indium gallium oxide (amorphous, 2 In per 1 Ga), In atom (bonded to 6 O; 3.35 Å from the defect) at interstitial H (charge -1; as H on metal; nearest metals Ga at 1.8 Å, In at 1.8 Å, In at 2.9 Å, Ga at 3.0 Å and Ga at 3.3 Å) | LAK on r2SCAN geometries (remark: such values missed their lab check, which had only other elements; a learned potential made the glass; usually not the lowest form at this charge) | ¹¹⁵In C_Q: 184 MHz
organosilicate glass (SiCOH) with two methyl groups to three Si (modelled as Si27C18O45H54), one Xe atom, at one cell's bottleneck, centred 1.8 Å from the nearest atom of the undisturbed glass, closest contact Xe to H 2.89 Å | r2SCAN on r2SCAN+rVV10 geometries (remark: not checked against measurements; the glass is a bond-switching model; the top is approximate, as no saddle converged) | permeation activation energy EP (maximum along the most favorable pathway through the glass, measured from the free gas): 0.72 eV | diffusion barrier (highest point on the lowest-barrier path through the glass, relative to the lowest-energy site): 0.70 eV
an O dangling bond (backed by one Hf) near the interface of amorphous HfO2 on monolayer WSe2, 1.2 Å into the amorphous HfO2 from interface 1, total charge 0, reaction: O-H + H′2 → O-H′ + HH′ | r2SCAN+rVV10 (remark: one path at one site in one model; not checked against measurements) | ΔE_rxn: 0.00 eV
a-Ta2O5 with an OH site density of 4.7 sites/nm², MoO2Cl2 adsorbed on a full inhibitor layer of butylphosphonic acid (bound by BuPO3H2 + OH* → PC4H10O3* + H2O; 4.7 per nm²), less one molecule per cell,, in-plane cell area 1.27 nm² | optB88-vdW//r2SCAN+rVV10 (remark: not checked against measurements; one patch of a glass that a learned potential made; the reference layer relaxed to a lower form; the slab has a lower form) | E_ads of the molecule (negative = bound): -1.25 eV
niobium subnitride in P-31m, trigonal, copper impurity atoms dissolved, chemical potentials bounded by the elemental phases or spontaneous vacancy formation, competing compounds not considered | optB86b-vdW on r2SCAN geometries (remark: not checked against measurements) | equilibrium activation energy for diffusion by the interstitial mechanism, relative to its most stable site (Nb-rich limit): 2.70 eV | equilibrium activation energy for diffusion by the interstitial mechanism, relative to its most stable site (N-rich limit): 4.28 eV
the gas-phase dissociative ionization e⁻ + WO(OMe)2 → W(OMe)2⁺ + O + 2 e⁻ | r2SCAN-D4//ωB97X-D3(BJ) (remark: not checked against measurements) | 0 K thermochemical limit for the reaction: 13.93 eV
boron interstitial at the coincident-site interface joining the tetragonal polymorph of MoSi2(110) to the Ti-terminated TiN(111) face, one solute atom per 0.71 nm², with TiN strained 0.9% and 0.6% to fit a 4:9 surface-cell match at 0.1° rotation | RPBE (remark: not checked against measurements; an idealized interface, with no sites tried inside the TiN) | segregation energy for the energetically preferred site, interstitial solute in bulk MoSi2 as reference (negative = stable segregation): -1.79 eV
bare Ru(0001), reaction ethanedithiol → C2H5S2* + H* (by C-H scission; ethanedithiol = 1,2-ethanedithiol), 1.01 nm² cell | r2SCAN+rVV10 (remark: not checked against measurements) | reaction energy to the adsorbed products relative to the separated reactants (annealed surface): -3.56 eV
gas-phase abstraction Ir(MeCp)(chd) + OH → Ir(cyclo[C(CH2)CHCHCHCH])(chd) + H2O, chd: 1,3-cyclohexadiene | transition-state theory with Eckart tunneling on PW6B95-D3(BJ)//ωB97X-D3(BJ) (remark: not checked against measurements) | log10 k at 100 °C (high-pressure limit, k in cm³ molecule⁻¹ s⁻¹): -10.9 | log10 k at 200 °C (high-pressure limit, k in cm³ molecule⁻¹ s⁻¹): -11.3 | log10 k at 300 °C (high-pressure limit, k in cm³ molecule⁻¹ s⁻¹): -11.6 | log10 k at 400 °C (high-pressure limit, k in cm³ molecule⁻¹ s⁻¹): -11.8
uncovered (111) face of aluminum, Hf atom (in C6H18HfN3; bonded to 3 N, and to 3 Al of the surface) of the adsorbed product of the step Hf(NMe2)4 → Hf(NMe2)3* + NMe2*, adsorbed at a surface density of 0.91 × 10¹⁴ per cm² | RPBE ΔSCF on r2SCAN+rVV10 geometries (remark: not checked against measurements; the product may have lower forms; less sure for a transition metal in a compound) | core-level Hf 4f7/2 binding-energy shift (relative to Hf bonded to 4 N in gaseous Hf(NMe2)4, after adding the adsorbate-free surface's work function): -0.79 eV
InGaZnO4 in P2/m, interstitial F, Ga and Zn ordered in rows, charge +2, spin 3/2, about Cs symmetry, nucleus: O with 2 Ga at 1.84 to 2.09 Å and 1 Zn at 2.24 Å, 5.75 Å from the atom with the most spin, mean of 2 alike | r2SCAN on HSE06 geometries (remark: in a test radical the isotropic part was over 25% off the all-electron value) | ¹⁷O isotropic hyperfine coupling constant: -24.7 MHz | uniaxial hyperfine constant b of the oxygen-17 nucleus (A∥ = a + 2b): -26.2 MHz
the aqueous cleavage of the Si-H bond of Si(GeH3)2F-H (a cluster model of SiGe) by OH⁻, 3 further explicit waters, etchant at 1 mol/L, associative path | r2SCAN-D4/SMD//B3LYP-D4 (remark: this method missed its lab check; the change with temperature is unreliable) | log10 of the Eyring rate constant per bond (s⁻¹) at 80 °C and 1 M etchant: 5.9
gas-phase oxidative addition Rh(MeCp) + HI → RhH(MeCp)I | ωB97M-V//ωB97X-D3(BJ) (remark: this method missed its lab check on activation energies) | TS enthalpy relative to isolated reactants (triplet surface, T = 298 K): -62.6 kJ/mol
SiC in P63mc, N on C's site at the stacking fault (4,1) on (0001), 4H polytype, Zhdanov numbers counted towards the Si face, charge +1 | r2SCAN (VASP) | QTAIM charge of N in the site adjacent to the fault plane: -2.3 e | distance from N on the site closest to the fault plane to its nearest Si neighbor: 1.906 Å | N off-site displacement (site nearest the fault plane): 0.00 Å | Bader charge on N in the bulk-like region far from the fault: -2.3 e | shortest N–Si bond length far from the fault: 1.907 Å | off-center displacement of N far from the fault: 0.00 Å
bcc W(100) roughened by a compact island of about half a monolayer of its own atoms, slab cell with in-plane area A = 161 Å^2 | DFT-r2SCAN (remark: not checked against measurements; the bare face reconstructs in this cell) | fraction of reflected electrons with conserved in-plane wavevector: 0.36 | interband reflection probability of electrons: 0.41
bare (100) face of TiN, (1-ethyl-1,4-cyclohexadiene)(ethylbenzene)ruthenium adsorbed on a full inhibitor layer of 3-hexyne (bound by hexyne → C6H9* + ½ H2; 2.8 per nm²), less one molecule per cell,, in-plane cell area 1.78 nm² | optB88-vdW//r2SCAN+rVV10 (remark: not checked against measurements) | E_ads of the molecule (negative = bound): -1.22 eV
monoclinic hafnium(IV) oxide, N–N complex (N(i)–N(i)), charge -1, spin 1/2, about Ci symmetry, nucleus: O with 3 Hf at 2.03 to 2.22 Å and 1 N at 2.18 Å, 2.18 Å from the atom with the most spin, mean of 2 alike | PBEsol on HSE06 geometries | ¹⁷O isotropic hyperfine coupling constant: 1.30 MHz | uniaxial hyperfine constant b of the oxygen-17 nucleus (A∥ = a + 2b): 0.24 MHz | quadrupolar coupling constant χ of oxygen-17: 1.49 MHz | spin density integrated over the atom's Voronoi cell: -0.002 electrons
indium zinc oxide (amorphous, 1 In per 1 Zn), O atom (bonded to 4 In; 2.72 Å from the defect) at an O vacancy (charge +2; the missing O was bonded to 4 In; nearest metals In at 2.3 Å, In at 2.3 Å, In at 2.3 Å, In at 2.5 Å and In at 3.3 Å) | DFT-r2SCAN (remark: not checked against measurements; a learned potential made the glass; the structure isn't a minimum in HSE06; includes a lasting rearrangement of the glass; without the cell's charged background, about 0.2 eV higher per unit of positive charge; with the core hole its sign may differ) | O 1s binding energy shift without final-state effects, relative to the O average in the defect-free film: -0.53 eV | initial-state O 1s core-level shift (CLS) from the same atom's binding energy in the pristine structure: -0.50 eV
amorphous Ga2O3, O atom (bonded to 3 Ga; 2.19 Å from the defect) at interstitial H (charge -1; as H on metal; nearest metals Ga at 1.6 Å, Ga at 1.7 Å, Ga at 2.5 Å, Ga at 2.6 Å and Ga at 3.2 Å) | HSE06 on r2SCAN geometries (remark: such values missed their lab check; a learned potential made the glass; usually not the lowest form at this charge) | C_Q (e²qQ/h) of ¹⁷O: 4.68 MHz
diplatinum silicide (213) surface in I4/mmm, tetragonal, outer planes as cut: Pt/Pt/Si/Pt at depths of 0.0/0.7/1.0/1.3 Å, axes: 4.0 × 4.0 × 6.0 Å | rev-vdW-DF2 (remark: not checked against measurements) | surface energy σ (at mid-range chemical potentials): 2.05 J/m^2 | surface energy σ (Si-poor limit): 1.89 J/m^2 | surface energy σ (Si-rich limit): 2.22 J/m^2
Mg/Hf co-substituted wurtzite GaN with cation-site fractions of 8.33% Mg and 8.33% Hf, (0001) thin film under -2% biaxial strain, one quasirandom Ga40Mg4Hf4N48 supercell | DFT-r2SCAN (remark: the same calculation in HSE06 missed its lab check) | theoretical energy gap (counting any defect levels): 2.31 eV
In-Ga-Zn oxide (amorphous, 5:1:6 metal atomic ratio), O atom (bonded to 2 In and 2 Zn at 1.89 to 2.57 Å), defect-free, melt-quenched sample 4 | DFT-r2SCAN (remark: such values missed their lab check; a learned potential made the glass) | C_Q (e²qQ/h) of ¹⁷O: -2.30 MHz | quadrupole asymmetry parameter η: 0.70
two-atom system of uncharged Sc and Ni in free space, CM-frame energies, classical scattering off the repulsive wall of the lowest electronic state found | scalar-relativistic ωB97M-V (remark: not checked against measurements) | diffusion cross-section Q⁽¹⁾ at E = 100 eV: 2.98 Å² | diffusion cross-section Q⁽¹⁾ at E = 300 eV: 1.83 Å² | diffusion cross-section Q⁽¹⁾ at E = 1000 eV: 1.00 Å² | diffusion cross-section Q⁽¹⁾ at E = 3000 eV: 0.508 Å²
a shorted capacitor of polar (Pca21) Hf0.5Zr0.5O2 (001) between O-ended RuO2(100) electrodes, 8 cation planes thick, ordered alloy, rutile RuO2 strained to fit the film, abrupt single-domain model, polarization counted from cubic fluorite, at the interface that the polarization points away from | r2SCAN+rVV10 (remark: not checked against measurements; the film became distorted at an interface; the film reconstructed here) | surface density of contacts between the film's Hf and the electrode's Ru: 6.3 per nm² | shortest contact distance between film Hf and electrode Ru atoms: 3.05 Å | mean contact distance between the film's hafnium and the electrode's ruthenium atoms: 3.20 Å